Computed values

We ran DFT-PBEsol on Sn₅Mg(101̄0) (space group P6̄2m) (t_film = 9.8 Å) and found that its density of states within about 0.2 eV of the Fermi level is 0.499 states/eV per atom.
We ran vdW-DF-cx on Al₂CuPtRu₂(110) (space group P4/mmm) (t_film = 8.5 Å) and found that its density of states within about 0.2 eV of the Fermi level is 0.953 states/eV per atom.
We ran r2SCAN+SOC on Ti₂Ge(100) (space group P4/nmm) (t_film = 11.0 Å) and found that its density of states within about 0.2 eV of the Fermi level is 1.199 states/eV per atom.
When Rh₃Ru(100) (space group I4/mmm) (t_film = 5.7 Å) is calculated with DFT-PBEsol, the density of states within about 0.2 eV of the Fermi level is 1.421 states/eV per atom.
We ran hybrid DFT (HSE06) on GaPd₂Sc(110) (space group Fm3̄m) (t_film = 11.1 Å) and found that its density of states within about 0.2 eV of the Fermi level is 0.450 states/eV per atom.
When Al₂AgMn (space group P4/mmm) is calculated with OFR2, the density of states within about 0.2 eV of the Fermi level is 0.389 states/eV per atom, the mean Fermi velocity is 5.157 10⁵ m/s, the spin polarisation near the Fermi level is 18.44 % and the largest spin moment on one atom is 2.548 μB.
When a (100) surface slab of AuIrTi (thickness t ≈ 13 Å (ordered-cell indices), Pt substitution at the outermost Au sites) is calculated with hybrid DFT (HSE06) (remark: doubtful), the density of states within about 0.2 eV of the Fermi level is 0.477 states/eV per atom.
When WAs(110) (space group I4₁md) (t_film = 4.7 Å) is calculated with DFT (r2SCAN), the density of states within about 0.2 eV of the Fermi level is 0.408 states/eV per atom.
When Al₂MoW(110) (space group P4mm) (t_film = 6.8 Å) is calculated with DFT (LDA), the density of states within about 0.2 eV of the Fermi level is 0.715 states/eV per atom.
When GaRhYCa (space group Amm2) is calculated with hybrid DFT (HSE06), the density of states within about 0.2 eV of the Fermi level is 0.553 states/eV per atom and the mean Fermi velocity is 4.638 10⁵ m/s.
When AgYCa₂(110) (space group P4mm) (t_film = 12.9 Å) is calculated with MGGAC (remark: doubtful), the density of states within about 0.2 eV of the Fermi level is 0.933 states/eV per atom.
We ran DFT-PBEsol on a (10-10) film of AuGa (about 10 Å thick, with Si for the outermost Ga) (remark: doubtful) and found that its density of states within about 0.2 eV of the Fermi level is 0.347 states/eV per atom.